At the PBEsol level, Mg transport along the coincidence interface of Cu(111) with SiO₂(0001) (α-quartz, O-terminated) (4:1 coincidence cell, rotation angle 0°, SiO₂ strained by 2.8% and 2.8%) (remark: the same calculation in r2SCAN missed its lab check; an idealized interface) shows an energy of the pair of substitutional Mg and a vacancy on Cu sites above the most stable state of Mg there of 0.00 eV and an energy of the Mg interstitial or interstitialcy above the most stable state of Mg there of 0.66 eV.